Computed values

Calculations on a thin (110)-oriented layer of VRu (t ≈ 8 Å, outermost Ru atoms replaced with Fe) with r²SCAN (remark: doubtful) yield a density of states within about 0.2 eV of the Fermi level of 0.901 states/eV per atom, a spin polarisation near the Fermi level of 54.67 % and a largest spin moment on one atom of 2.340 μB.